Simulation summary

When beta-MoGe2 (I4/mmm) (+1.5% uniaxial strain along [100]) is calculated with PET-OMat-S (machine-learned potential), the strain-induced change in total energy is 2.586 meV per atom and the uniaxial stress (tension positive) is 3.517 GPa.
When Cs2KTiF6 (#225) is calculated with MS-PBEl, the spin polarization P close to the Fermi level is 100 % and the maximum local spin moment is 0.923 Bohr magnetons.